Computed values

orthorhombic ordered Pb<sub>2</sub>Ge<sub>1.5</sub>Si<sub>1.5</sub> (space group Imm2) by HSE => computed band gap 0.00 eV
rhombohedral AgZn (space group R-3m), same cell size and shape as AuAg by r²SCAN => computed band gap 0.00 eV; vs experimental value: unstrained AgZn (phase not stated): band gap 0 eV (metallic, no gap)
ZrPt5As (space group P4/mmm) by AM05 => computed band gap 0.00 eV
hexagonal AsC<sub>2</sub>InMo<sub>4</sub> (space group P-6m2) by PBEsol+DMFT => computed band gap 0.00 eV